Computed values

formula, system, theory, remark, result
a free-standing (110) film of 6 cation layers cut from tetragonal (P42/nmc) ZrO2, "indexed on a 3.6 × 3.6 × 5.2 Å cell, with 1 H2O taken up on each face per 26 Å² cell", r2SCAN on r2SCAN+rVV10 geometries, not checked against measurements; it may have no barrier to the lower form; only metastable, "relative energy (references: bulk monoclinic P21/c and free H₂O, 0 K) 296.4 meV per cation"
a free-standing (001) film of 6 cation layers cut from monoclinic (P21/c) Hf0.5Zr0.5O2, "Hf and Zr in alternate planes, with 2 H2O taken up on each face per 27 Å² cell", r2SCAN+rVV10, not checked against measurements, "relative energy (references: bulk monoclinic P21/c and free H₂O, 0 K) -12.2 meV per cation; relative energy of the parent bulk polymorph, referenced to bulk monoclinic P21/c 0.4 meV per cation"